DFT results

hydroxylated m-HfO₂(1̄11) with terminal and bridging OH coverages of 2.3 and 2.3 nm⁻², surface O atom (bonded to Hf, and to Hf of the adsorbate; accepting an H bond from O; 0.1 Å above the adsorbate-free surface's top heavy atom) beside the adsorbed product of the step O-H* + Hf(MeCp)2Me(OMe) → O-Hf(MeCp)2(OMe)* + CH4, coverage 0.76 per nm² / PBEsol ΔSCF on r2SCAN+rVV10 geometries (remark: its lab check passed, but had no case like this; the product may have lower forms) / core-level O 1s binding energy (from the vacuum level of the adsorbate-free surface, calibrated to one measured line) 534.93 eV / core-level O 1s binding-energy shift (relative to the substrate's own line) -0.42 eV
rock-salt TiN [Fm-3m], B migration by the interstitial mechanism, path: the lowest for long-range travel / r2SCAN meta-GGA (remark: a rival form or path lies close; not checked against measurements) / migration volume (positive if pressure raises the barrier) 1.9 Å³ / slope of the migration barrier with tensile biaxial strain in the (001) plane (minimum over orientations) -147 meV/% / slope of the migration barrier with tensile biaxial strain in the (001) plane (maximum over orientations) -9 meV/% / slope of the migration barrier with tensile strain under uniaxial stress along [100] (minimum over orientations) -60 meV/% / slope of the migration barrier with tensile strain under uniaxial stress along [100] (maximum over orientations) 53 meV/%
gas-phase reaction Ga(EtCp)3 → Ga(EtCp)2 + EtCp / PBE0-D3(BJ) / shortest Ga-C distance to the leaving ligand in the reactant 2.019 Å / longest Ga-C distance to the leaving ligand in the reactant 3.349 Å / total Wiberg-Mayer bond order to the leaving ligand 0.90 / relaxed force constant of the bond that breaks 168 N/m / Bader charge on the leaving ligand in the reactant -0.44 e / electronic dissociation energy to unrelaxed fragments 315 kJ/mol
a-SiOCN (11 at.% H, Si₄₀O₄₀N₁₈C₁₀H₁₄ supercell), reaction Si-N + HF → Si-F + H-N of one molecule with one Si-N bond, at one 1.72 Å bond picked as typical, with the attacked Si bonded to 2 O and 2 N, and the leaving N to 3 Si at angles of 118° and 118° to the bond / r2SCAN+rVV10 (remark: this method missed its lab check on reaction energies; the glass is a bond-switching model; the attacked bond doesn't fully break) / reaction energy (from the free gas and the empty glass, negative if favourable) 0.68 eV
one Sc atom on a substrate-free 1T-ZrS₂ single layer with an isolated S vacancy in the upper atomic plane of S, at the transition state for passing through / r2SCAN+rVV10 / height above the sheet's mid-plane 0.71 Å / Bader charge of Sc 1.65 e / Hirshfeld moment of Sc 0.00 μB / net spin moment 1 μB / shortest Sc-S distance 2.43 Å / shortest Sc-Zr distance 2.92 Å
diamond-cubic Ge [Fd-3m], vacancy of Ge next to a vacancy of Ge, at the measured lattice, charge -3, spin 1/2, about C1 symmetry, nucleus: Ge with 3 Ge at 2.48 to 2.52 Å, 3.29 Å from the atom with the most spin / r2SCAN on HSE06 geometries (remark: probably depends on the cell's size; sensitive to the k-mesh) / net spin on the atom (in its Voronoi cell) 0.098 electrons
amorphous-phase Ga₂O₃, Ga atom (bonded to 4 O; 3.59 Å from the defect) at an O vacancy (charge +2; the missing O was bonded to 4 Ga; nearest metals Ga at 2.1 Å, Ga at 2.2 Å, Ga at 2.3 Å, Ga at 2.4 Å and Ga at 3.3 Å) / LAK on r2SCAN geometries (remark: such values missed their lab check; a learned potential made the glass; the sign means little, as η is near 1) / quadrupole coupling C_Q of ⁷¹Ga -13.6 MHz
6-atom bismuth cluster on the (0001) surface of titanium, unreacted with the surface / DFT (PBEsol) (remark: the same calculation in r2SCAN+rVV10 missed its lab check; a larger cell may hold a lower, longer shape; the program warned about an electronic state; the slab's magnetism may be an artefact) / energy of the heaped or upright form less the flat-lying form 6.06 eV
Rh₂YSi₂ [I4/mmm] / r2SCAN meta-GGA (remark: not checked against measurements) / share of the projected density of states at the Fermi level (Rh s orbitals) 1 % / share of the projected density of states at the Fermi level (Rh p orbitals) 2 % / share of the projected density of states at the Fermi level (Rh d orbitals) 38 %
GeSi3 [P-4m2], Co on Ge's site, an ordered alloy / HSE06 hybrid DFT (remark: this method missed its lab check on levels) / zero phonon line (hole capture at charge -1) 0.49 eV / relaxation energy (hole capture at charge -1) 0.11 eV / mean phonon energy (hole capture at charge -1) 29 meV / lower bound on the Huang Rhys factor (hole capture at charge -1) 3.7 / classical barrier to nonradiative capture (hole capture at charge -1) 0.33 eV / emission peak if radiative (hole capture at charge -1) 0.38 eV
amorphous 4:1:1 indium-gallium-zinc oxide, Ga atom (with a share of the trapped electrons; neighbours O at 1.91, 1.91 and 1.92 Å; nearest metal Zn at 2.44 Å; 2.84 Å from the defect) at interstitial H (charge -1; as a hydroxyl; nearest metals Zn at 2.3 Å, Ga at 2.5 Å, In at 2.5 Å, Zn at 2.7 Å and Ga at 2.8 Å) / HSE06 on r2SCAN geometries (remark: such values missed their lab check; a learned potential made the glass; it may ionize in a larger cell; metals trap two of the electrons, and in HSE06 such forms are almost never as stable as charge +1; the sign means little, as η is near 1) / quadrupole coupling C_Q of ⁷¹Ga -22.5 MHz / field-gradient asymmetry η 0.98
alpha-germanium selenide, interstitial Ni atom / r2SCAN+rVV10 / distance from the Ni atom to its nearest neighbour, Ge (charge +1) 2.27 Å / distance from the Ni atom to its nearest neighbour, Ge (charge 0) 2.27 Å
SiFN(CH₃)₂* → SiN(CH₃)₂* + F* step on the Ni-terminated δ-Ni₂Si(100) slab (axes b < a < c) / harmonic transition-state theory on RPBE//rev-vdW-DF2 / log10 of the forward rate constant in s⁻¹ (200 °C) -1.7 / log10 of the forward rate constant in s⁻¹ (300 °C) 0.9 / log10 of the forward rate constant in s⁻¹ (400 °C) 2.7 / log10 of the backward rate constant in s⁻¹ (300 °C, per site at unit coverages) 5.5
bare Ru(0001), F atom (bonded to 3 Ru of the surface; one of 2 alike) of reacted NF3 (split into N (on Ru) and 3 × F (on Ru)), coverage 0.99 per nm² / RPBE ΔSCF on r2SCAN+rVV10 geometries (remark: not checked against measurements; other products may be lower) / core-level F 1s binding-energy shift (relative to F bonded to N in gaseous NF3, after adding the adsorbate-free surface's work function) -6.58 eV
reaction Mo(CH2CHCH2)Cp(CO)2* + O* → Mo(CH2CHCH2)(CO)2* + cyclo[CH(O)CHCHCHCH]* on Mo(321) / RPBE//rev-vdW-DF2 (remark: this method puts whole depositions too far uphill) / reaction energy (each species adsorbed separately) -0.01 eV
amorphous In-Ga-Zn oxide (In:Ga:Zn = 1:1:4), O atom (bonded to 2 In and 2 Zn; 3.86 Å from the defect) at an O vacancy (charge 0; the missing O was bonded to 4 Zn; nearest metals Zn at 1.7 Å, Zn at 1.9 Å, Zn at 1.9 Å, Zn at 3.0 Å and In at 3.4 Å) / r2SCAN meta-GGA (remark: not checked against measurements; a learned potential made the glass; with the core hole its sign may differ) / initial-state O 1s binding-energy shift (relative to its element's mean in the defect-free film) -0.16 eV / initial-state O 1s binding-energy shift (relative to the same atom without the defect) -0.08 eV
a Si dangling bond (backed by three O) near the interface of SiO2 on Si(001) (model 3), 3.6 Å into the amorphous SiO2 from interface 2, total charge 0, reaction: Si• + HF → Si-F + H / LC-ωPBE (remark: one path at one site in one model; the released atom ends up bonded, not free; more than one step, with one saddle converged; not checked against measurements) / forward barrier 1.09 eV
H adatom on the mixed Al/Rh-terminated RhAl(110) surface, the most weakly bound atom of an adsorbed layer of 10.6 H atoms/nm² (8 per cell), with the others left on the surface, most stable site / rev-vdW-DF2 / height of H above the clean surface's top atoms 1.18 Å / distance from H to the nearest Rh 1.64 Å / distance from H to the nearest other H of the layer 2.09 Å / Bader charge of H -0.26 e
FeSi-type ruthenium monosilicide, interstitial Ti atom / r2SCAN with HSE06 band edges + a hydrogenic model with r2SCAN's band mass (remark: an unsure finite-size correction; a lower state may be missing; spin-orbit coupling matters here, and is left out; less sure for a partly filled d or f shell; a level near a band edge may be too shallow; this method missed its lab check) / transition level above valence band (+1/0) 0.73 eV / transition level below conduction band (+1/0) 0.01 eV
(101̄4) TB in WC-type MoP / RPBE (remark: not checked against measurements; a lower structure may exist) / work of separation 2.83 J/m²
SiClN(CH₃)₂(ads) → SiN(CH₃)₂(ads) + Cl(ads) on Si-terminated Mo₃Si(110) / r2SCAN+rVV10//rev-vdW-DF2 (remark: not checked against measurements) / reaction energy (each species adsorbed separately) 0.35 eV
diamond cubic silicon, C–Ge defect pair (Cᵢ–Ge_Si), charge 0, atom: Si with 1 C at 1.80 Å, 2 Si at 2.32 Å and 1 Ge at 2.50 Å, 1.8 Å from the defect / r2SCAN ΔSCF (remark: such values missed their lab check; one k-point can split like atoms by about 0.3 eV; the frozen core may make Si's shifts 10 to 20% too large) / core-level Si 2p binding-energy shift (relative to the perfect crystal) 0.23 eV / initial-state part of the Si 2p shift (relative to the perfect crystal) 0.17 eV / final-state (screening) part of the Si 2p shift (relative to the perfect crystal) 0.06 eV
amorphous In-Zn oxide (In:Zn = 2:1), In atom (bonded to 5 O; 2.53 Å from the defect) at an O vacancy holding one H (charge -1; as H on metal; the missing O was bonded to 3 In and 1 Zn; nearest metals Zn at 1.8 Å, In at 1.8 Å, In at 2.2 Å, Zn at 2.9 Å and In at 3.2 Å) / LAK on r2SCAN geometries (remark: such values missed their lab check, which had only other elements; a learned potential made the glass; it may ionize in a larger cell; metals trap two of the electrons, and in HSE06 such forms are almost never as stable as charge +1; the sign means little, as η is near 1) / quadrupole coupling C_Q of ¹¹⁵In 69 MHz
silicon carbide [P6₃mc], Cu_Si at the Si core of the basal-plane 90° Shockley partial dislocation, 4H polytype, Burgers vector 1/3⟨1-100⟩, line along ⟨11-20⟩, glide plane (0001), core structure: glide set, with the double-period reconstruction, one defect per 12.3 Å of line / r2SCAN meta-GGA (remark: not checked against measurements) / transition level above the bulk valence band (+1/0, at the core) 0.66 eV / transition level above the bulk valence band (0/-1, at the core) 1.30 eV / transition level above the bulk valence band (+1/0, in the bulk) 0.02 eV / transition level above the bulk valence band (0/-1, in the bulk) 0.97 eV / transition level above the bulk valence band (-1/-2, in the bulk) 1.63 eV / transition level above the bulk valence band (-2/-3, in the bulk) 2.35 eV
Mo_Hf substitutional defect in amorphous Hf₄₁Si₁₁N₄₈, mean over sites / r2SCAN meta-GGA (remark: not checked against measurements; a learned potential made the glass; some hops differ from the host atom's; sites were chosen for an easy hop of the host's atom) / binding energy to a neighbouring Hf vacancy (positive if they attract) -0.49 eV
bare Co(0001) slab, MoCl5 adsorbed on a full inhibitor layer of 3-hexyne (bound by hexyne → C6H9* + ½ H2; 3.4 per nm²), less one molecule per cell,, 1.47 nm² cell, gas at 10 Pa / transition-state theory on optB88-vdW//r2SCAN+rVV10 (remark: not checked against measurements; with estimated vibrations) / log10 of the equilibrium fractional coverage by the intact molecule, ignoring reactions (400 °C) 0.0
low-density non-crystalline InGaZnO₄ (mass density 5.24 g/cm³), O atom (of a hydroxyl; neighbours In at 2.17 Å (which has 6 O), In at 2.17 Å (6 O); H at 0.973 Å; 0.97 Å from the defect) at interstitial H (charge +1; as a hydroxyl; nearest metals In at 2.4 Å, In at 2.6 Å, Ga at 2.9 Å, Ga at 3.0 Å and Zn at 3.2 Å) / r2SCAN ΔSCF (remark: a learned potential made the glass; without the cell's charged background, about 0.2 eV higher per unit of positive charge) / core-level O 1s binding-energy shift (relative to its element's mean in the defect-free film) 1.44 eV
amorphous 3:2:1 indium-gallium-zinc oxide, In atom (bonded to 5 O; 3.77 Å from the defect) at an O vacancy holding one H (charge +1; as H on metal; the missing O was bonded to 3 In and 1 Ga; nearest metals Ga at 2.1 Å, In at 2.2 Å, In at 2.3 Å, In at 2.6 Å and Zn at 3.6 Å) / HSE06 on r2SCAN geometries (remark: such values missed their lab check, which had only other elements; a learned potential made the glass) / quadrupole coupling C_Q of ¹¹⁵In -240 MHz
niobium carbide [Fm3̄m], γ-line for a rigid shift of 1/2[11̄0] on the (111) plane / r2SCAN meta-GGA / slip vector length 3.169 Å
freestanding ZrO₂ membrane with (011) faces and 8 cation layers, derived from the antipolar orthorhombic Pbca polymorph, indexed on a 10.1 × 5.3 × 5.1 Å cell, with 6 H2O taken up on each face per 74 Å² cell / one-shot HSE06 on r2SCAN+rVV10 orbitals and geometries (remark: not checked against measurements; sensitive to the arrangement of H; the k-mesh can miss a band edge) / electron affinity (from the bulk band edge, mean of both faces) 1.25 eV
amorphous ternary oxide containing gallium and zinc in a mole ratio of 1 to 2, O atom (bonded to 1 Ga and 2 Zn; 3.78 Å from the defect) at an O vacancy (charge +2; the missing O was bonded to 1 Ga and 3 Zn; nearest metals Ga at 2.1 Å, Zn at 2.2 Å, Zn at 2.4 Å, Zn at 3.1 Å and Zn at 3.1 Å) / HSE06 on r2SCAN geometries (remark: such values missed their lab check; a learned potential made the glass; the sign means little, as η is near 1) / quadrupole coupling C_Q of ¹⁷O -4.91 MHz
the gas-phase ion-pair formation e⁻ + SiH2FBr → SiH2Br⁺ + F⁻ + e⁻ / PBE0-D3(BJ)//ωB97X-D3(BJ) (remark: not checked against measurements) / thermochemical threshold energy at 0 K 10.91 eV